Computed values

r2SCAN+rVV10 predicts that polar orthorhombic (Pca21) HfO2 with La on 6.25% of the cation sites and Ta on 6.25% of the cation sites ((001) film at -2% biaxial strain, one quasi-random Hf28La2Ta2O64 cell) has an effective coordination of O atoms of 3.3 and an average bond length of O of 2.115 angstrom.